Formula  Space group  Case  Method  Remark  Relaxation energy (charge +1, from the geometry of charge 0) [eV]  Huang Rhys factor (charge +1, from the geometry of charge 0)  Effective phonon energy (charge +1, along the +1/0 configuration coordinate) [meV]  Relaxation energy (charge 0, from the geometry of charge +1) [eV]  Huang Rhys factor (charge 0, from the geometry of charge +1)  Effective phonon energy (charge 0, along the +1/0 configuration coordinate) [meV]
monoclinic InGaZnO$_{4}$  #10  vacancy-vacancy pair ($\mathrm{V_{O}}$–$\mathrm{V_{O}}$), cation-ordered cell, pair of O sites: 3 In + 1 Zn neighbours, average bond length 2.12 Å, and 3 In + 1 Zn neighbours, average bond length 2.12 Å, M = 1 μB at charge +1, M = 0 μB at charge 0, metastable structure in charge state 0  HISS  one charge is never the lowest (negative U); such values missed their lab check  1.26  72  15  0.91  51  14